DFT results

Calculations on Al+Nb co-substituted HfO2 with the tetragonal P42/nmc structure (cation-site fractions: 6.25% Al, 6.25% Nb) (σ = 0, single SQS configuration, Hf28Al2Nb2O64) with PBEsol (remark: the same calculation in r2SCAN+rVV10 missed its lab check; the tetragonal cell is distorted, and is tetragonal only on average; the cell is held, and may deform if free) yield a mean static permittivity (at fixed strain) of 24.9, a lowest principal static permittivity (at fixed strain) of 17.2, a middle principal static permittivity (at fixed strain) of 27.2 and a highest principal static permittivity (at fixed strain) of 30.2.
With HSE06, we obtain for layer-ordered Ce-doped m-HfO2 (P21/c, 12.5% of cations, consecutive cation planes filled in turn normal to the polar phase's a direction) (no external stress, supercell composition Hf28Ce4O64) a mean static permittivity (at fixed strain) of 18.7, a lowest principal static permittivity (at fixed strain) of 15.9, a middle principal static permittivity (at fixed strain) of 19.1 and a highest principal static permittivity (at fixed strain) of 21.0.